First-principles data

Mg2ZrTiN4 in P2/m, Si substituting for N (next to 3 Mg, 1 Ti and 2 Zr), 1 in 16 | DFT-PBEsol | substitution energy E_sub 6.75 eV
TaRu3B in No. 221, neutral tantalum self-interstitial (Ta_i), 40-site supercell, all Δμ = 0 relative to the elemental phases | r²SCAN+SOC (remark: doubtful: it includes the strain energy of another functional's geometry) | E_form 4.85 eV
BaMg8Al4 in No. 139, neutral barium self-interstitial (Ba_i), simulation box of 52 atoms | hybrid DFT (HSE06) | density of electronic states g(E) within roughly 0.4 eV on either side of the Fermi level 0.361 states/eV per atom
YPd2Ga in No. 62 | DFT (r2SCAN) | enthalpy of formation -0.94 eV atom⁻¹
Y3CuSnSeS6 in No. 173, far configuration | DD-r²SCANH+SOC | computed maximum gap around the Fermi energy 2.803 eV | computed energy gap between occupied and unoccupied states 2.803 eV
CdHgZn6Te8 in No. 8 | MACE-MPA-0 (machine-learned potential) | volume per atom 31.5 Å^3/atom
YInSeS2 in Cm | PET-MAD-S 1.6+D3(BJ) (machine-learned potential) | enthalpy of mixing ΔH_mix from the P3m1 end members YInSe3 and YInS3 28.13 meV per atom
Ba4C4BrCl in No. 5 | MACE-MPA-0 (machine-learned potential) | Voigt–Reuss–Hill shear modulus 14.08 GPa | E_Hill 36.95 GPa | largest normal-mode wavenumber at the simulation cell's Brillouin-zone center 1582 cm^-1 | enthalpy of mixing ΔH_mix from the C2/c end members Ba2C2Br and Ba2C2Cl 1.612 meV per atom | polycrystalline Poisson's ratio ν (Hill average) 0.312 | polycrystalline P-wave velocity 3.442 km s⁻¹
BaMg2AgSi in No. 107, neutral vacancy on the silver sublattice (VAg), simulation box of 25 atoms | vdW-DF-cx | density of electronic states g(E) within roughly 0.4 eV on either side of the Fermi level 0.462 states/eV per atom
NbSiSe in No. 129 | LDA (VWN) | density of electronic states g(E) within roughly 0.2 eV on either side of the Fermi level 0.446 states/eV per atom
RbTlC2O6 in No. 148, neutral vacancy on the rubidium sublattice (VRb), simulation box of 40 atoms | DFT (r2SCAN) | average outward breathing displacement of the defect's nearest neighbours 0.048 Å | displacement d_max of the most displaced host atom 0.098 Å
Au5Zn2Ga2 in No. 12, (001) face, 10.5 Å slab | DFT-PBEsol | surface energy γ 0.65 J m-2